Computed values

DFT-PBEsol gives ordered Ge<sub>0.8</sub>Si<sub>0.2</sub> (space group Imma) ((010) biaxial strain, ε = -1%) a strain energy E<sub>s</sub> of 2.393 meV atom⁻¹ and an average in-plane stress (tensile positive) of -1.734 GPa.
RPBE predicts that a 2D form of MoTe<sub>2</sub> (molybdenum(IV) telluride) has an E<sub>vac</sub> − E<sub>CBM</sub> of 3.83 eV.
DFT (LDA) predicts that NiAs-type NiBi (space group P63/mmc) (+1% uniaxial strain along [0001]) has a near-Fermi-level density of states (DOS, window half-width ≈ 0.2 eV) of 0.639 states/eV per atom, a Fermi velocity averaged over the Fermi surface of 6.142 10⁵ m/s, a strain energy E<sub>s</sub> of 0.684 meV atom⁻¹ and a longitudinal stress in uniaxial tension (+) or compression (−) of 0.996 GPa.
HSE06@PBE gives BaPbHf2O6 (space group P4/mmm) (-4.5% biaxial strain in the (001) plane) a calculated E<sub>g</sub> (direct) of 4.569 eV.